HISS run on Sb2Te3 (P-3m1), 2D sheet, N = 2 layers finished: E_vac − E_CBM = 4.19 eV
HSE12 run on KCNSe (P21/c), (010) surface, 11.2 Å film finished: E_vac − E_CBM = 1.35 eV
PBEsol+D3 run on (010) ordered Mg0.5Zn0.5Se surface (Pmc21), film 21.3 angstroms in thickness finished: E_vac − E_CBM = 3.95 eV
DFT (PBEsol) run on (010) LaCoC surface (P21/c), film 6.2 angstroms in thickness finished: E_vac − E_CBM = 2.35 eV